We ran r²SCAN+D3(BJ) on a neutral calcium self-interstitial in cubic Ca$_2$Ge (48-atom cell, Ge-rich) (remark: doubtful: it includes the strain energy of another functional's geometry) and found that its formation energy is 1.8 eV. When the (11-20) surface plane of Al$_2$BInSb$_4$ (space group R3m) (8.4 Å film) is calculated with DFT-r2SCAN (remark: doubtful: it includes the strain energy of another functional's geometry), the γ$_{surf}$ is 0.4 J m⁻². When aluminum on the mercury site (next to 1 Se and 3 Te) in ordered HgSe$_{0.5}$Te$_{0.5}$ (space group R3m) (1 in 14) is calculated with DFT-r2SCAN, the cell parameter a is 4.506 Å, the length of lattice vector c is 22.06 Å, the average distance from the dopant site to its 4 nearest neighbors is 2.584 Å and the relative change in mean atomic volume is -0.776 %. When ScNbSi2 (space group Pmc21) is calculated with PET-OMAD-S (machine-learned potential), the ΔH$_f$ is -0.8 eV per atom. We ran PBE+D3(BJ) on CdO$_6$Sn$_2$Zn (space group R3) and found that its hole conductivity effective mass (directional harmonic mean) is 2.648 m0, its isotropic shear modulus μ (Hill approximation) is 42.60 GPa, its VRH-averaged elastic modulus E is 115.9 GPa, its frequency of the highest optical mode at Γ in the computed cell is 596.9 cm^-1, its E$_{mix}$ (ref. CdSnO$_3$ and ZnSnO$_3$, both R-3) is 8.186 meV/atom and its Poisson's ratio (Voigt–Reuss–Hill average) is 0.361. When S$_4$SnZr (space group P2/m) is calculated with r²SCAN+rVV10 (remark: doubtful: the gap is so narrow that the bands may be inverted), the m$_e$* is 0.42 m0. We ran DFT-PBEsol on gold on the iron site in Al$_2$FeO$_4$ (space group Fd-3m) (1 in 4) and found that its net spin magnetic moment per cell is 4.02 μ_B and its largest on-site spin moment is 3.316 μ_B. We ran r²SCAN+rVV10 on Br$_4$CrCu (space group P2/m) and found that its density of states within about 0.2 eV of the Fermi energy is 0.534 states/eV per atom, its spin polarization around the Fermi energy is 98.91 % and its largest on-site spin moment is 3.008 μ_B.